DFT results

ωB97X-D3(BJ) gives the ligand-exchange pathway from ReF6 + AlCl3 to ReClF5 + AlCl2F in the gas phase a S(products) − S(reactants) at 298 K and 1 bar of 17.5 J/(mol K) and a change in zero-point energy on reaction of 1.5 kJ mol⁻¹.
r2SCAN+rVV10 gives Hf0.5Zr0.5O2:Zn (Pca2₁, 3.12% cation-site substitution, 1.56% of O sites vacant for charge balance) (in-plane cell vectors of the polar phase's (001) plane scaled by 0% biaxial strain, own orientation of lowest energy, one special quasi-random Zr16Hf15ZnO63 cell) a Zn effective coordination number of 5.0, a mean interatomic distance from Zn to its bonded neighbors of 2.086 Å, a Hf effective coordination number of 6.7, a mean interatomic distance from Hf to its bonded neighbors of 2.127 Å, a Zr effective coordination number of 6.7 and a mean interatomic distance from Zr to its bonded neighbors of 2.143 Å.
r2SCAN meta-GGA predicts that vacancy-mediated migration of Sb in OsAl in No. 221 (Al-site substitutional–vacancy pair, vacancy also on the Al site) (remark: not checked against measurements; an upper bound; activation energies built on it missed their lab check) has a migration barrier in all three dimensions of 4.21 eV and an energy of the highest solute–vacancy exchange transition state above the lowest-energy solute–vacancy pair of 4.02 eV.
HSE06 hybrid DFT predicts that Au on Al's site in wurtzite AlN in P63mc (charge +2, spin 1, about C3v symmetry, nucleus: N with 3 Al at 1.96 Å and 1 Au at 2.07 Å, 3.21 Å from the atom with the most spin) has a ¹⁴N isotropic hyperfine coupling constant of 1.30 MHz, a dipolar hyperfine coupling T of ¹⁴N (A∥ = A_iso + 2T) of -1.72 MHz, an e²Qq/h (¹⁴N) of 6.33 MHz, an EFG asymmetry parameter η of 0.00, a site spin magnetisation (Voronoi-cell integration) of 0.002 electrons and a site-projected net spin of s character (PAW sphere) of 0.001 electrons.
r2SCAN+rVV10//rev-vdW-DF2 gives ring fragment cyclo[C(CH3)(SiH)CHCHCHCH] on Si-terminated ZrSi2(021), axes c < a < b (remark: the same calculation in rev-vdW-DF2 missed its lab check) a reaction energy to form it from the gases CH4, SiH4 and H2 of 5.97 eV.
r2SCAN on HSE06 geometries predicts that the La-Nb pair (LaHf–NbHf) in monoclinic HfO2 in No. 14 (charge +1, spin 1/2, about C1 symmetry, nucleus: La with 7 O at 2.30 to 2.42 Å, part of the defect, 4.38 Å from the atom with the most spin) (remark: the isotropic part lacks core polarization) has a ¹³⁹La isotropic hyperfine coupling constant of 135 MHz and an anisotropic ¹³⁹La hyperfine coupling constant b (A∥ = a + 2b) of 42.6 MHz.
r2SCAN meta-GGA gives (Mg, Si)-codoped w-AlN with Mg on 8.33% and Si on 8.33% of cation sites (-1% biaxially strained (0001) film, disorder represented by a single Al40Mg4Si4N48 SQS, concerted polarization flip through the flat-layered hexagonal structure) (remark: the same calculation in r2SCAN+rVV10 missed its lab check; real films switch at far lower fields) a forward intrinsic coercive field (maximum-slope estimate from the switching path) of 42.7 MV/cm and an intrinsic coercive field from the maximum slope of the switching path, backward of 42.5 MV/cm.
r2SCAN meta-GGA gives an O atom (bonded to 3 In and 1 Zn; 1.74 Å from the defect) at interstitial H (charge -1; as a hydroxyl; nearest metals In at 2.4 Å, In at 2.5 Å, In at 2.6 Å, Zn at 2.6 Å and In at 2.9 Å) in amorphous ternary oxide containing indium and zinc in a mole ratio of 2 to 1 (remark: such values missed their lab check; a learned potential made the glass; the structure isn't a minimum in HSE06; it may ionize in a larger cell; metals trap two of the electrons, and in HSE06 such forms are almost never as stable as charge +1; includes a lasting rearrangement of the glass) a ¹⁷O QCC (C_Q) of -2.19 MHz and an EFG asymmetry parameter η of 0.79.
r2SCAN+rVV10//rev-vdW-DF2 predicts that H2_ad → 2 H_ad on Ru(0001) with a preadsorbed F layer of 11.8 atoms nm⁻² (1.02 nm² surface supercell) (remark: not checked against measurements) has a reaction energy relative to isolated adsorbed species, without coadsorbate interactions of 0.13 eV.
transition-state theory on r2SCAN+rVV10 predicts that the reaction Si-H + H2S → Si-SH + H2 of one molecule with one Si-H bond in hydrogenated a-SiC containing 42 atom % H (Si40C44H60 supercell) (single representative site, d(Si–H) = 1.51 Å, attacked Si coordination: 1 H + 3 C, leaving H coordination: 1 Si) (remark: not checked against measurements; the glass is a bond-switching model; no tunnelling or back reaction) has a pre-exponential factor including the ZPE term at 900 °C (log10 of the value in s⁻¹) of 13.2.
HSE06 hybrid DFT predicts that a Fe dopant on a Ga site (FeGa) in zinc blende GaAs (overall spin moment 5 μB when the defect charge is 0, 4 μB when it is -1) (remark: such energies were too low in their lab check) has a vertical emission energy for radiative electron capture at charge state 0 of 0.93 eV, a vertical electron photoionization energy of the defect in charge state -1 of 1.10 eV, a vertical emission energy for radiative hole capture at charge state -1 of 0.26 eV and a vertical optical transition energy for hole ionization at q = 0 of 0.42 eV.
ωB97X-D3(BJ) predicts that the transition state of the gas-phase reaction Mo(N(CH3)2)4 + Si(NH2)4 → Mo(N(CH3)2)3(NH2) + Si(NH2)3(N(CH3)2) (singlet path, step 1 of 2; second reactant: a molecular model of an amino group; surface modeled: silicon nitride) has a distance between the Si and N atoms that become bonded in the reaction of 2.89 Å and a Si-N Mayer bond order (bond formed by the reaction) of 0.04.
ωB97X-D3(BJ) predicts that the reaction of MoO(OH)Cl3 with H2O to form MoO(OH)2Cl2 and HCl in the gas phase has a r(Mo–Cl) of the reacting bond in the first reactant of 2.29 Å, a Mayer bond order of the first reactant's reacting molybdenum–chlorine bond of 1.02, a Hirshfeld partial charge on the Mo atom of the first reactant of 0.88 e, a reacting H-O bond distance in reactant 2 of 0.96 Å and a BO_Mayer(H–O) of the reacting bond in reactant 2 of 1.00.
r2SCAN meta-GGA gives an O atom (bonded to 2 In and 1 Ga; 2.40 Å from the defect) at an O vacancy holding two H (charge 0; as two H on metals; the missing O was bonded to 2 In and 2 Ga; nearest metals Ga at 2.2 Å, In at 2.3 Å, In at 2.4 Å, Ga at 2.5 Å and In at 3.4 Å) in amorphous In-Ga-Zn oxide (In:Ga:Zn = 2:3:1) (remark: not checked against measurements; a learned potential made the glass; with the core hole its sign may differ) an O 1s XPS binding energy shift (initial-state approximation) referenced to the mean of all O sites in the defect-free film of -0.01 eV and an O 1s BE shift (initial state only, same atom, defective minus pristine) of -0.32 eV.
r2SCAN+rVV10 predicts that the reaction Sb(CH3)3(g) → Sb(CH3)2* + CH3* (dissociative adsorption) at two atoms of one trimer (bare As and bare As) on clean InAs(111)B-2×2 (1.92 nm² cell) (remark: this method missed its lab check on barriers) has an energy barrier measured from the adsorbed state of 2.43 eV, a transition state energy with respect to the isolated reactants of 1.85 eV and an overall barrier height, largest energy difference between any state and a later, higher one of 2.43 eV.
r2SCAN-D4//ωB97X-D3(BJ) predicts that the ligand-exchange pathway from IrCl3 + SiH(CH3)3 to IrHCl2 + SiCl(CH3)3 in the gas phase (remark: not checked against measurements; strong spin-orbit coupling is left out) has an enthalpy change from reactants to products at 298 K of -132.1 kJ mol⁻¹.
r2SCAN on r2SCAN+rVV10 geometries predicts that an N atom (in C11H25HfN3; bonded to H, 2 C and Hf) of reacted HfCp(NMe2)3 (turned into C11H25HfN3 (with H2 from the slab, on O)) on β-phase Ga2O3 (010) facet with a hydroxyl layer of 5.8 terminally bound and 5.8 bridge-bonded OH per nm² (at a coverage of 0.73/nm²) (remark: other products may be lower) has a N Bader charge (ground state) of -1.21 e, a N Bader charge (core-hole state, incl. hole charge) of -1.21 e and a Bader electrons gained by the adsorbate upon core-hole creation (overestimates the charge transfer) of 0.09.
r2SCAN molecular dynamics predicts that the recoil ejection of Si from the surface of F-covered Si(111) with one F adsorbed on each first-layer Si atom (Si kicked along the outward surface normal, bonded by 4 Si-Si bonds, 2.36 Å beneath the topmost atom, 1.15 nm² supercell, T = 0 K) (remark: this method missed its lab check on differences between elements' cohesive energies) has a minimum recoil energy for ejection of 12.7 eV and a recoil-threshold to frozen-atom-removal energy ratio of 1.40.
HSE06 hybrid DFT gives Al on Si's site next to C on Si's site in β-Si3N4 in P63/m (in its lowest form at each charge) (remark: not checked against measurements) a P_min (q = -1, EF at VBM), lowest principal value of the elastic dipole tensor Pij (P > 0 for expansion) of -12.1 eV, an intermediate principal double-force moment of the defect (elastic dipole, positive = expansive), charge -1, Fermi level at the top of the valence band of -9.7 eV and a maximum principal elastic dipole, charge -1, EF − E_VBM = 0 (positive for expansion) of -9.6 eV.
r2SCAN meta-GGA gives C at an interstitial site (C_i) in Al7BN8 in No. 8 (alloy with ordered site occupancies) a QTAIM charge of the C atom with the defect in the +1 charge state of 0.03 e.
HSE06 on r2SCAN geometries predicts that an O atom (bonded to 1 Ga and 3 Zn; 2.94 Å from the defect) at interstitial H (charge -1; as H on metal; nearest metals Ga at 1.6 Å, Ga at 2.7 Å, Zn at 3.0 Å, Zn at 3.0 Å and Ga at 3.1 Å) in amorphous ternary oxide containing gallium and zinc in a mole ratio of 2 to 1 (remark: such values missed their lab check; a learned potential made the glass; usually not the lowest form at this charge) has a ¹⁷O QCC (C_Q) of 2.75 MHz.
r2SCAN+rVV10 gives the reaction S-S + CH3OH → S-OCH3 + H-S of one molecule with one S-S bond in a-GeS2 (at one 2.06 Å bond picked as typical, with the attacked S bonded to 1 S and 1 Ge, and the leaving S to 2 S at an angle of 107° to the bond) (remark: not checked against measurements; a learned potential made the glass) a pre-reaction complex (PRC) formation energy from the free gas molecule and the empty glass host of -0.55 eV.
r2SCAN meta-GGA gives an O atom (bonded to 2 Ga and 1 Zn; 3.00 Å from the defect) at an O vacancy holding two H (charge +2; as one H on metal and a hydroxyl; the missing O was bonded to 3 Ga; nearest metals Ga at 1.9 Å, Ga at 2.0 Å, Ga at 2.1 Å, Zn at 3.0 Å and Ga at 3.1 Å) in amorphous ternary oxide containing gallium and zinc in a mole ratio of 5 to 1 (remark: such values missed their lab check; a learned potential made the glass) a ¹⁷O QCC (C_Q) of 4.77 MHz and an EFG asymmetry parameter η of 0.62.
r2SCAN meta-GGA predicts that P on Si's site next to Ti on Hf's site in HfSiO4 in I41/amd (charge -1, Cs symmetry, local vibrational mode: the only one, mainly a stretch of O-P) (remark: its lab check passed, but had no case like this; may lie within the host's longitudinal optical band) has a harm. freq. of 1160 cm⁻¹ and a harmonic vibrational frequency with ¹⁸O substituted for ¹⁶O at an O site 1.51 Å from the defect P atom of 1130 cm⁻¹.